According to HSE06 hybrid DFT, substitutional Be on the Si site in low quartz (SiO2) (charge -1, spin 1/2, about C1 symmetry, nucleus: Be with 4 O at 1.55 to 1.65 Å, part of the defect, 1.65 Å from the atom with the most spin) has a local p-channel spin population (PAW-sphere projection) of -0.008 electrons.
According to HSE06 hybrid DFT, a C interstitial defect in monoclinic HfO2 (charge +1, spin 1/2, about C1 symmetry, nucleus: O with 1 C at 1.42 Å and 3 Hf at 2.17 to 2.38 Å, 1.42 Å from the atom with the most spin) has a local p-channel spin population (PAW-sphere projection) of 0.056 electrons.